First-principles data

Crystal; Symmetry; Theory; Energy of Ni²⁺'s ³T2 band [eV]; Energy of Ni²⁺'s ³T1(F) band [eV]; Energy of Ni²⁺'s ³T1(P) band [eV]
Zn28PdO30; Cm; NEVPT2; 0.87; 1.55; 3.18
V2MgO6; P-31m; NEVPT2; 0.95; 1.61; 3.25
forsterite (Mg2SiO4); Pnma; NEVPT2; 1.09; 1.86; 3.43
V2Mg4O9; P-3c1; NEVPT2; 1.1; 1.86; 3.43
Zn9Ge8Ta2O30; R3; NEVPT2; 1.23; 2.06; 3.60
HfZnTeO6; P312; NEVPT2; 0.66; 1.13; 2.88
Cr2MgO7; Pa-3; NEVPT2; 1.16; 1.95; 3.55
MgCrO4; Pnma; NEVPT2; 0.97; 1.72; 3.34
MgTa2O6; Pbcn; NEVPT2; 0.76; 1.31; 3.01
TiMgTeO6; P321; NEVPT2; 0.83; 1.43; 3.10
ZnMg2Te3O12; P-31m; NEVPT2; 0.65; 1.20; 2.99
Sn3Mg2O8; P-1; NEVPT2; 0.81; 1.41; 3.07
SnMgLa2O6; P2_1/c; NEVPT2; 1.08; 1.82; 3.40